{"compound": "amorphous In-Ga-Zn oxide (In:Ga:Zn = 1:1:4)", "system": "O atom (bonded to 1 In and 2 Zn at 1.92 to 2.07 Å), defect-free, quenched sample 6", "method": "HSE06 on r²SCAN geometries", "remark": "such values missed their lab check; a learned potential made the glass; the sign means little, as η is near 1", "NQCC C_Q for ¹⁷O [MHz]": -3.07}